DFT results

| Crystal | Case | Method | Remark | E(+2/+1) − EV, with EV of amorphous Y2O3 [eV] |
|---|---|---|---|---|
| an O vacancy near the interface of amorphous Y2O3 on amorphous SiO2 | 1.7 Å into the amorphous Y2O3 from interface 1, at a site bonded to 4 Y | TASK | one site in one model; a metastable level in HSE06; not converged with the cell's size; a lower structure may be missing; the same calculation in HSE06 missed its lab check | 3.66 |